First-principles data

## TiMoC [P3m1]
r2SCAN results
basal-plane ρλ: 36.81 10⁻¹⁶ Ω m²
ρλ product along [001]: 29.44 10⁻¹⁶ Ω m²

## CsN₂ [I4/mmm]
revPBE results
basal-plane ρλ: 25.78 10⁻¹⁶ Ω m²
ρλ product along [001]: 12.24 10⁻¹⁶ Ω m²

## TaTiC₂ [P-4m2], keeping the TaSiC₂ lattice
PBEsol results
basal-plane ρλ: 11.21 10⁻¹⁶ Ω m²
ρλ product along [001]: 13.54 10⁻¹⁶ Ω m²

## hexagonal close-packed osmium, biaxial ε∥ = +1.6%, (0001) plane
PBEsol results
basal-plane ρλ: 6.672 10⁻¹⁶ Ω m²
ρλ product along [001]: 4.378 10⁻¹⁶ Ω m²
elastic strain energy: 19.52 meV atom⁻¹
mean in-plane stress σ∥ (positive = tensile): 13.09 GPa

## bcc molybdenum, biaxial ε∥ = -0.8%, (001) plane
LDA results
basal-plane ρλ: 5.716 10⁻¹⁶ Ω m²
ρλ product along [001]: 5.715 10⁻¹⁶ Ω m²

## AgIn [P-6m2]
r2SCAN results
basal-plane ρλ: 11.33 10⁻¹⁶ Ω m²
ρλ product along [001]: 11.86 10⁻¹⁶ Ω m²

## β-tin [I4₁/amd], biaxial ε∥ = +3%, (001) plane
PBEsol results
basal-plane ρλ: 7.577 10⁻¹⁶ Ω m²
ρλ product along [001]: 9.126 10⁻¹⁶ Ω m²
elastic strain energy: 15.42 meV atom⁻¹
mean in-plane stress σ∥ (positive = tensile): 2.947 GPa

## Li [Im-3m], -0.8% biaxial strain in the (001) plane
WC results
basal-plane ρλ: 9.427 10⁻¹⁶ Ω m²
ρλ product along [001]: 9.445 10⁻¹⁶ Ω m²

## B11 ZrAg [P4/nmm]
PBEsol results
basal-plane ρλ: 11.74 10⁻¹⁶ Ω m²
ρλ product along [001]: 15.40 10⁻¹⁶ Ω m²

## B1 lanthanum monosulfide, biaxial ε∥ = -1.6%, (001) plane
PBEsol results
basal-plane ρλ: 10.64 10⁻¹⁶ Ω m²
ρλ product along [001]: 11.31 10⁻¹⁶ Ω m²
elastic strain energy: 10.05 meV atom⁻¹
mean in-plane stress σ∥ (positive = tensile): -4.302 GPa

## fcc copper, biaxially strained by -2.4% in the (001) plane, cell otherwise fixed
rVV10 results
basal-plane ρλ: 6.653 10⁻¹⁶ Ω m²
ρλ product along [001]: 6.562 10⁻¹⁶ Ω m²
elastic strain energy: 14.00 meV atom⁻¹
mean in-plane stress σ∥ (positive = tensile): -7.861 GPa

## Zr₂Ag [I4/mmm]
r2SCAN results
basal-plane ρλ: 17.83 10⁻¹⁶ Ω m²
ρλ product along [001]: 15.87 10⁻¹⁶ Ω m²